Simulation summary

| Crystal | Space group | Case | Functional | Remark | Binding energy to the dislocation (positive if they attract, Fermi level 0.44 eV above the valence band) [eV] | Binding energy to the dislocation (positive if they attract, Fermi level 0.91 eV above the valence band) [eV] |
|---|---|---|---|---|---|---|
| indium(III) phosphide | #216 | In-site Si impurity at the Lomer edge dislocation with P core, Burgers vector 1/2⟨110⟩, line along ⟨110⟩, glide plane (001), core structure: 5/7 ring, one defect per 16.7 Å of line | HSE06 on r2SCAN geometries | the same calculation in r2SCAN missed its lab check in Si; includes the potential of a charged line, which depends on the cell; the crystal between the cell's cores is strongly sheared | 0.84 | 0.84 |